DFT results

Q: What does DFT (PBEsol) give for orthorhombic C2TaZr (Pmm2, orthorhombic)?
A: The density of states within about 0.2 eV of the Fermi level is 0.681 states/eV per atom and the mean Fermi velocity is 3.147 10⁵ m/s.

Task: estimate the DFT (PBEsol) result for monoclinic CoNiRu2Si8 (P2/m, monoclinic).
Answer: volume 13.7 Å³/atom

Task: estimate the PBE+U result for cubic AgF6FeK2 (Fm-3m, cubic) (+2% [111] uniaxial strain) (remark: not the ground state).
Answer: largest spin moment on one atom 4.342 μB

Task: estimate the DFT-LDA result for tetragonal ordered HgSe0.4Te0.6 (I-4m2, tetragonal).
Answer: lowest optical phonon at the zone centre (negative if imaginary) 16.16 cm⁻¹

Q: What does r2SCAN meta-GGA give for monoclinic Al3N8Y5 (C2/m, monoclinic)?
A: The hole mass (harmonic mean over directions) is 0.482 m_e.

Q: What does DFT (PBEsol) give for tetragonal ordered Ca0.5Sr0.5PbO3 (P4/mmm, tetragonal) (lattice fixed to that of CaSrHf2O6)?
A: The computed band gap is 0.00 eV.

Q: What does SevenNet-0 (machine-learned potential) give for monoclinic C6Si5Sn (C2, monoclinic)?
A: The volume is 11.4 Å³/atom.

Task: estimate the DFT (PBEsol) result for Fe3Co3Si2 (R3m).
Answer: density of states within about 0.2 eV of the Fermi level 0.461 states/eV per atom, spin polarisation near the Fermi level -4.38 % and largest spin moment on one atom 2.675 μB